DFT results

Q: What does HSE06 hybrid DFT give for the (100) face of monoclinic Fe13Si2 (C2/m) (11.3 Å thick film) (remark: doubtful: it includes the strain energy of another functional's geometry)?
A: The surface energy is 2.1 J/m2.

Task: estimate the PET-OMat-S (machine-learned potential) result for the (010) surface of LuWO4 (P2/c) (11.0 Å film).
Answer: surface energy 0.7 J/m2

Q: What does DFT (PBEsol) give for the (101) face of tetragonal AlRh5Ti4 (P4/mmm) (11.5 Å thick film)?
A: The surface energy is 2.5 J/m2.

Task: estimate the PBEsol+SOC result for the (100) surface of Pr2Fe2O3Se2 (I4/mmm) (3.9 Å film).
Answer: surface energy 0.7 J/m2

Q: What does r²SCAN+rVV10 give for the (11-20) face of rhombohedral Sn2ZnNi4Y (R-3m) (4.2 Å thick film)?
A: The surface energy is 1.6 J/m2.

Q: What does BEEF-vdW give for the (0001) surface of CoAl3 (P63/mmc) (3.7 Å film)?
A: The surface energy is 1.8 J/m2.

Task: estimate the r²SCAN+SOC result for the (010) face of orthorhombic PdScP (Pnma) (7.6 Å thick film) (remark: doubtful: it includes the strain energy of another functional's geometry).
Answer: surface energy 1.8 J/m2

Task: estimate the HISS result for the (11-20) surface of Ba2Ag2AsSb (P-6m2) (7.0 Å film) (remark: doubtful: it includes the strain energy of another functional's geometry).
Answer: surface energy 0.8 J/m2

Task: estimate the PET-OMAD-S (machine-learned potential) result for the (11-20) surface of Cd3STe2 (P3m1) (11.1 Å film).
Answer: surface energy 0.2 J/m2

Q: What does DFT (PBEsol) give for the (100) face of orthorhombic Al2Au3 (Pnma) (6.0 Å thick film)?
A: The surface energy is 1.2 J/m2.

Q: What does PET-OMat-S (machine-learned potential) give for the (11-20) face of hexagonal PtLaAs (P-6m2) (4.3 Å thick film)?
A: The surface energy is 1.1 J/m2.

Q: What does HSE06 hybrid DFT give for the (010) face of orthorhombic Pt3La3P2 (Cmcm) (11.0 Å thick film) (remark: doubtful: it includes the strain energy of another functional's geometry)?
A: The surface energy is 1.0 J/m2.

Task: estimate the HSE06 hybrid DFT result for the (10-10) face of hexagonal Al6Ga2Co (P-62m) (17.8 Å thick film) (remark: doubtful: it includes the strain energy of another functional's geometry).
Answer: surface energy 1.0 J/m2

Q: What does r2SCAN meta-GGA give for the (110) surface of AgSn4Sb5 (I4/mmm) (12.0 Å film)?
A: The surface energy is 0.3 J/m2.

Task: estimate the r²SCAN+D3(BJ) result for the (001) face of orthorhombic Ir6TiMg5 (Immm) (6.5 Å thick film) (remark: doubtful: it includes the strain energy of another functional's geometry).
Answer: surface energy 2.3 J/m2

Task: estimate the HSEsol result for the (100) face of monoclinic AcHO2 (P21/m) (13.0 Å thick film) (remark: doubtful: it includes the strain energy of another functional's geometry).
Answer: surface energy 0.5 J/m2

Task: estimate the DFT (PBEsol) result for the (101) surface of BaAl2Te4 (P4/nbm) (5.2 Å film).
Answer: surface energy 0.2 J/m2

Task: estimate the r2SCAN meta-GGA result for the (100) face of tetragonal Zn4BeS5 (I-4m2) (3.7 Å thick film) (remark: doubtful: it includes the strain energy of another functional's geometry).
Answer: surface energy 0.4 J/m2

Q: What does HSE03 give for the (100) face of rhombohedral GaNiO3 (R-3) (8.2 Å thick film) (remark: doubtful: it includes the strain energy of another functional's geometry)?
A: The surface energy is 1.3 J/m2.

Q: What does r2SCAN meta-GGA give for the (100) face of tetragonal In2ZnPd2 (P4/mbm) (6.9 Å thick film)?
A: The surface energy is 1.3 J/m2.

Q: What does DFT (PBEsol) give for the (100) face of orthorhombic CoYGe2 (Cmcm) (10.2 Å thick film)?
A: The surface energy is 1.5 J/m2.

Q: What does MACE-MPA-0 (machine-learned potential) give for the (110) surface of Co3CuAl4 (P4/mmm) (6.0 Å film)?
A: The surface energy is 1.8 J/m2.

When Sn (I41/amd) is measured, the mean surface energy is 0.685 J/m² (solid-vapour, at the melting point).
Q: What does DFT (PBEsol) give for the (001) face of bct tin (I4/mmm) (11.8 Å thick film)?
A: The surface energy is 0.5 J/m2.

Q: What does DFT (PBEsol) give for the (10-10) face of hexagonal Zn2CdS2Se (P63mc) (6.8 Å thick film)?
A: The surface energy is 0.4 J/m2.

Task: estimate the DFT (PBEsol) result for the (11-20) face of rhombohedral AlGa3P2Sb2 (R3m) (4.1 Å thick film).
Answer: surface energy 0.5 J/m2

Q: What does DFT (PBEsol) give for the (11-20) face of rhombohedral Ni2Co3 (R-3m) (6.1 Å thick film)?
A: The surface energy is 2.8 J/m2.

Q: What does DFT-LDA give for the (010) surface of Rb2ZrCl4Br2 (C2/m) (10.9 Å film) (remark: doubtful: it includes the strain energy of another functional's geometry)?
A: The surface energy is 0.1 J/m2.

Task: estimate the HSE06 hybrid DFT result for the (110) surface of RhNi3Al4 (P4/mmm) (10.2 Å film) (remark: doubtful: it includes the strain energy of another functional's geometry).
Answer: surface energy 1.8 J/m2

Task: estimate the r2SCAN meta-GGA result for the (11-20) face of rhombohedral Cu6Ag (R-3) (6.8 Å thick film).
Answer: surface energy 1.6 J/m2

Task: estimate the r2SCAN meta-GGA result for the (100) face of orthorhombic Sn2Ge3C (Imm2) (9.7 Å thick film).
Answer: surface energy 0.6 J/m2

Q: What does r2SCAN meta-GGA give for the (100) face of orthorhombic Al2Ru3B2 (Cmmm) (4.5 Å thick film)?
A: The surface energy is 3.0 J/m2.

Q: What does r²SCAN+D3(BJ)-ATM give for the (100) face of tetragonal Sn2Pd2Ba (P4/nmm) (9.5 Å thick film)?
A: The surface energy is 0.9 J/m2.